{"compound": "Al3Ga2N2P3", "space_group": "No. 1", "system": "neutral gallium antisite on the aluminum site (site 2 of 3), 30-atom host supercell", "method": "hybrid DFT (HSE06)", "calculated maximum gap around the Fermi energy [eV]": 0.754, "calculated electronic gap between occupied and empty levels [eV]": 0.754}
{"compound": "silicon disulfide", "space_group": "No. 5", "system": "germanium-for-silicon substitution (site 1 of 2), 1-in-16 replacement", "method": "DD-r²SCANH", "calculated maximum gap around the Fermi energy [eV]": 4.009, "calculated electronic gap between occupied and empty levels [eV]": 4.009}
{"compound": "Sc2GaAl2N5", "space_group": "Imm2", "method": "hybrid DFT (HSE06)", "calculated maximum gap around the Fermi energy [eV]": 3.585, "calculated electronic gap between occupied and empty levels [eV]": 3.585}
{"compound": "zinc metagermanate ilmenite", "system": "silicon-for-zinc substitution, 1-in-8 replacement", "method": "DFT-LDA", "calculated maximum gap around the Fermi energy [eV]": 1.863, "calculated electronic gap between occupied and empty levels [eV]": 0.744}